DFT results

Within PBEsol, the band of the rock of CH3 bonded to N (mixed with the rock of CH3 bonded to C; the higher in wavenumber of 2 such; 2 modes per cell) at the reacting site before the step O-H* + (O)2Hf(NEtMe)2* → (O)3Hf(NEtMe)* + HNEtMe (earlier: Hf(NEtMe)4 binds at O-H and loses NEtMe as HNEtMe, then the grafted group loses NEtMe as HNEtMe to another O-H) on amorphous SiO2 with 4.1 OH per nm² (1.5 nm² cell) (remark: such values missed their lab check in r2SCAN+rVV10; one small patch, and a learned potential made the glass) is found to have a harmonic band position averaged over modes with intensities as weights of 1197 1/cm.